Formula & Symmetry & Method & Energy of formation [eV per atom] \\
\hline
InAl3SbAs3 & Pmm2 & GGA-PBEsol & -0.27 \\
Cs$_2$LiMnH$_6$ & P$\bar{3}$m1, no. 164 & MS-B86bl & -0.21 \\